the reaction NiCp(NO)* → Ni(NO)* + (Cp)* on Si-terminated NiSi2(111) / harmonic transition-state theory on r²SCAN+rVV10//rev-vdW-DF2 (remark: the same calculation in rev-vdW-DF2 missed its lab check on barriers) / log10 k_fwd (s⁻¹) at 200 °C: 9.4 / log10 k_fwd (s⁻¹) at 300 °C: 10.1 / log10 k_fwd (s⁻¹) at 400 °C: 10.6 / log10(k_rev/s⁻¹) at 300 °C, per site at unit coverages: 9.4 / log10 of the reactive sticking coefficient at 300 °C: 0.0
reaction Al(EtCp)Cl* → AlCl* + (EtCp)* on Al/Ir-terminated IrAl(110) / harmonic transition-state theory on rev-vdW-DF2 (remark: this method missed its lab check on barriers) / log10 k_fwd (s⁻¹) at 200 °C: 10.2 / log10 k_fwd (s⁻¹) at 300 °C: 10.7 / log10 k_fwd (s⁻¹) at 400 °C: 11.1 / log10(k_rev/s⁻¹) at 300 °C, per site at unit coverages: 10.7
dissociation of adsorbed IrO(CH2CHCH2) into adsorbed Ir(CH2CHCH2) and O on Ir(211) / harmonic transition-state theory on RPBE//rev-vdW-DF2 (remark: the barrier may be too low, as DFT didn't follow the whole path) / log10 k_fwd (s⁻¹) at 200 °C: 10.2 / log10 k_fwd (s⁻¹) at 300 °C: 10.8 / log10 k_fwd (s⁻¹) at 400 °C: 11.2 / log10(k_rev/s⁻¹) at 300 °C, per site at unit coverages: 3.0
surface reaction Ta(NH3)F2* → TaF2* + NH3* on the N termination of ε-phase TaN(10-11) / harmonic transition-state theory on RPBE//rev-vdW-DF2 (remark: the barrier may be too low, as DFT didn't follow the whole path) / log10 k_fwd (s⁻¹) at 200 °C: 7.7 / log10 k_fwd (s⁻¹) at 300 °C: 8.6 / log10 k_fwd (s⁻¹) at 400 °C: 9.2 / log10(k_rev/s⁻¹) at 300 °C, per site at unit coverages: 4.1
the reaction CH3CH(CH3)NCCHNC(CH3)CH3* → CH3CH(CH3)NCCH* + CH3C(CH3)N* on Co/Si-terminated CoSi(100) / harmonic transition-state theory on RPBE//rev-vdW-DF2 (remark: the barrier may be too low, as DFT didn't follow the whole path) / log10 k_fwd (s⁻¹) at 200 °C: -0.4 / log10 k_fwd (s⁻¹) at 300 °C: 2.1 / log10 k_fwd (s⁻¹) at 400 °C: 3.8 / log10(k_rev/s⁻¹) at 300 °C, per site at unit coverages: -5.9 / log10 of the reactive sticking coefficient at 300 °C: -9.7
SiCl3CH3(ads) → CH3(ads) + SiCl3(ads) on CoSi2(111) with Si termination / harmonic transition-state theory on rev-vdW-DF2 (remark: this method missed its lab check on barriers; a structure isn't fully relaxed) / log10 k_fwd (s⁻¹) at 200 °C: -7.9 / log10 k_fwd (s⁻¹) at 300 °C: -4.3 / log10 k_fwd (s⁻¹) at 400 °C: -1.7 / log10(k_rev/s⁻¹) at 300 °C, per site at unit coverages: -8.9 / log10 of the reactive sticking coefficient at 300 °C: -17.2
reaction Rh(EtCp)(chd)* + O* → Rh(cyclo[CH2CHCHCHCHCH])(EtCp)* + OH* on Rh(111), chd: 1,3-cyclohexadiene / harmonic transition-state theory on r²SCAN+rVV10//rev-vdW-DF2 (remark: the same calculation in rev-vdW-DF2 missed its lab check on barriers; the slab's lower magnetic state isn't used) / log10 k_fwd (s⁻¹ per site, unit coverages) at 200 °C: 1.5 / log10 k_fwd (s⁻¹ per site, unit coverages) at 300 °C: 3.4 / log10 k_fwd (s⁻¹ per site, unit coverages) at 400 °C: 4.9 / log10(k_rev/s⁻¹) at 300 °C, per site at unit coverages: -16.8
reaction Ti(N(CH3)2)2Cl2* → Ti(N(CH3)2)Cl2* + N(CH3)2* on Si-terminated C54-TiSi2(111) / harmonic transition-state theory on RPBE//rev-vdW-DF2 (remark: the reactant is unbound in this method, so this means little) / log10 k_fwd (s⁻¹) at 200 °C: 11.2 / log10 k_fwd (s⁻¹) at 300 °C: 11.6 / log10 k_fwd (s⁻¹) at 400 °C: 11.9
the reaction SiH2CH3* → SiHCH3* + H* on Ru/Si-terminated CsCl-type RuSi(110) / harmonic transition-state theory on r²SCAN+rVV10//rev-vdW-DF2 (remark: the same calculation in rev-vdW-DF2 missed its lab check on barriers) / log10 k_fwd (s⁻¹) at 200 °C: 8.5 / log10 k_fwd (s⁻¹) at 300 °C: 9.4 / log10 k_fwd (s⁻¹) at 400 °C: 10.0 / log10(k_rev/s⁻¹) at 300 °C, per site at unit coverages: 10.1
CH3NH(a) → CH3N(a) + H(a) on the Al-terminated (001) face of θ-CuAl2 / harmonic transition-state theory on RPBE//rev-vdW-DF2 / log10 k_fwd (s⁻¹) at 200 °C: 2.6 / log10 k_fwd (s⁻¹) at 300 °C: 4.6 / log10 k_fwd (s⁻¹) at 400 °C: 6.0 / log10(k_rev/s⁻¹) at 300 °C, per site at unit coverages: 1.7
surface reaction AlH(CH3)2(ads) + ScI3(ads) → AlH(CH3)2I(ads) + ScI2(ads) on Al/Sc-terminated Al3Sc(111) / harmonic transition-state theory on r²SCAN+rVV10//rev-vdW-DF2 (remark: the same calculation in rev-vdW-DF2 missed its lab check on barriers; the saddle is only one stage's, and another may be higher; DFT didn't follow the whole path) / log10 k_fwd (s⁻¹ per site, unit coverages) at 200 °C: 2.1 / log10 k_fwd (s⁻¹ per site, unit coverages) at 300 °C: 4.1 / log10 k_fwd (s⁻¹ per site, unit coverages) at 400 °C: 5.5 / log10(k_rev/s⁻¹) at 300 °C, per site at unit coverages: 13.1
formation of C* and OH* from CH* and O* on the Pt(111) facet / harmonic transition-state theory on rev-vdW-DF2 (remark: this method missed its lab check on barriers) / log10 k_fwd (s⁻¹ per site, unit coverages) at 200 °C: -6.5 / log10 k_fwd (s⁻¹ per site, unit coverages) at 300 °C: -3.0 / log10 k_fwd (s⁻¹ per site, unit coverages) at 400 °C: -0.6 / log10(k_rev/s⁻¹) at 300 °C, per site at unit coverages: 0.9
cleavage of adsorbed TiNI3 into adsorbed TiI3 and one N adatom on the (N,Ti)-terminated (100) face of TiN / harmonic transition-state theory on rev-vdW-DF2 (remark: this method missed its lab check on barriers) / log10 k_fwd (s⁻¹) at 200 °C: -18.0 / log10 k_fwd (s⁻¹) at 300 °C: -12.5 / log10 k_fwd (s⁻¹) at 400 °C: -8.6 / log10(k_rev/s⁻¹) at 300 °C, per site at unit coverages: 8.7
reaction Ru(tmm)* + O* → Ru(CH2C(CH)CH2)* + OH* on Ru(10-11), tmm: trimethylenemethane / harmonic transition-state theory on r²SCAN+rVV10//rev-vdW-DF2 (remark: the same calculation in rev-vdW-DF2 missed its lab check on barriers) / log10 k_fwd (s⁻¹ per site, unit coverages) at 200 °C: -1.0 / log10 k_fwd (s⁻¹ per site, unit coverages) at 300 °C: 1.4 / log10 k_fwd (s⁻¹ per site, unit coverages) at 400 °C: 3.2 / log10(k_rev/s⁻¹) at 300 °C, per site at unit coverages: 3.8
the reaction AlClF2* → AlClF* + F* on Al/Rh-terminated RhAl(110) / harmonic transition-state theory on rev-vdW-DF2 (remark: this method missed its lab check on barriers) / log10 k_fwd (s⁻¹) at 200 °C: 6.4 / log10 k_fwd (s⁻¹) at 300 °C: 7.6 / log10 k_fwd (s⁻¹) at 400 °C: 8.4 / log10(k_rev/s⁻¹) at 300 °C, per site at unit coverages: 11.3 / log10 of the reactive sticking coefficient at 300 °C: 0.0
the reaction Ni(dmap)2* + H* → Ni(dmap)* + Hdmap* on Ni(111), Hdmap: 1-dimethylamino-2-propanol, dmap: 1-dimethylamino-2-propoxide / harmonic transition-state theory on optB88-vdW//rev-vdW-DF2 (remark: the same calculation in rev-vdW-DF2 missed its lab check on barriers; the saddle is only one stage's, and another may be higher; DFT didn't follow the whole path) / log10 k_fwd (s⁻¹ per site, unit coverages) at 200 °C: 3.7 / log10 k_fwd (s⁻¹ per site, unit coverages) at 300 °C: 5.4 / log10 k_fwd (s⁻¹ per site, unit coverages) at 400 °C: 6.7 / log10(k_rev/s⁻¹) at 300 °C, per site at unit coverages: 8.6
the reaction CCCHCHCC* → CCCHCCC* + H* on Mo(321) / harmonic transition-state theory on r²SCAN+rVV10//rev-vdW-DF2 (remark: the same calculation in rev-vdW-DF2 missed its lab check on barriers) / log10 k_fwd (s⁻¹) at 200 °C: 3.5 / log10 k_fwd (s⁻¹) at 300 °C: 5.2 / log10 k_fwd (s⁻¹) at 400 °C: 6.3 / log10(k_rev/s⁻¹) at 300 °C, per site at unit coverages: 4.1
dissociation of adsorbed CH2CHCH into adsorbed CHCHCH and H on Co(0001) / harmonic transition-state theory on rev-vdW-DF2 (remark: this method missed its lab check on barriers) / log10 k_fwd (s⁻¹) at 200 °C: 10.0 / log10 k_fwd (s⁻¹) at 300 °C: 10.6 / log10 k_fwd (s⁻¹) at 400 °C: 11.0 / log10(k_rev/s⁻¹) at 300 °C, per site at unit coverages: 8.9
decomposition of chemisorbed or physisorbed CHC to surface-bound C2 and H on Hf/N-terminated HfN(100) / harmonic transition-state theory on r²SCAN+rVV10//rev-vdW-DF2 (remark: the same calculation in rev-vdW-DF2 missed its lab check on barriers; the program warned about an electronic state) / log10 k_fwd (s⁻¹) at 200 °C: -1.6 / log10 k_fwd (s⁻¹) at 300 °C: 1.0 / log10 k_fwd (s⁻¹) at 400 °C: 2.8 / log10(k_rev/s⁻¹) at 300 °C, per site at unit coverages: 1.4
reaction TiCp2* + H* → Ti(Cp)* + CpH* on Al-terminated Al3Ti(110) / harmonic transition-state theory on r²SCAN+rVV10//rev-vdW-DF2 (remark: the same calculation in rev-vdW-DF2 missed its lab check on barriers; a bond is so stretched that an adsorbate may be little more than its pieces; a lower path, on which other bonds change too, may exist; the barrier may be far too high, as the path may not begin at the reactant's lowest pose; the path may not begin at the reactant's pose; DFT didn't follow the whole path) / log10 k_fwd (s⁻¹ per site, unit coverages) at 200 °C: 4.6 / log10 k_fwd (s⁻¹ per site, unit coverages) at 300 °C: 6.0 / log10 k_fwd (s⁻¹ per site, unit coverages) at 400 °C: 6.9
decomposition of chemisorbed or physisorbed CH2NH2 to surface-bound CH2NH and H on Ni/Si-terminated NiSi(111) / harmonic transition-state theory on RPBE//rev-vdW-DF2 / log10 k_fwd (s⁻¹) at 200 °C: 6.1 / log10 k_fwd (s⁻¹) at 300 °C: 7.3 / log10 k_fwd (s⁻¹) at 400 °C: 8.1 / log10(k_rev/s⁻¹) at 300 °C, per site at unit coverages: 2.2
H loss from adsorbed MoO(NH2)Cl3 to give MoO(NH)Cl3* and H* on β-Mo2N(001) with Mo/N termination / harmonic transition-state theory on RPBE//rev-vdW-DF2 / log10 k_fwd (s⁻¹) at 200 °C: -1.8 / log10 k_fwd (s⁻¹) at 300 °C: 0.8 / log10 k_fwd (s⁻¹) at 400 °C: 2.7 / log10(k_rev/s⁻¹) at 300 °C, per site at unit coverages: 1.6
the reaction TaCl* → Ta* + Cl* on Si-terminated TaSi2(10-12) / harmonic transition-state theory on r²SCAN+rVV10//rev-vdW-DF2 (remark: the same calculation in rev-vdW-DF2 missed its lab check on barriers) / log10 k_fwd (s⁻¹) at 200 °C: -6.4 / log10 k_fwd (s⁻¹) at 300 °C: -3.1 / log10 k_fwd (s⁻¹) at 400 °C: -0.9 / log10(k_rev/s⁻¹) at 300 °C, per site at unit coverages: 9.0
the reaction AlH2(Me-amd)* → AlH(Me-amd)* + H* on Al-terminated RuAl(100), Me-amd: N,N'-dimethylacetamidinate / harmonic transition-state theory on RPBE//rev-vdW-DF2 / log10 k_fwd (s⁻¹) at 200 °C: 2.3 / log10 k_fwd (s⁻¹) at 300 °C: 4.2 / log10 k_fwd (s⁻¹) at 400 °C: 5.6 / log10(k_rev/s⁻¹) at 300 °C, per site at unit coverages: 9.8 / log10 of the reactive sticking coefficient at 300 °C: -4.9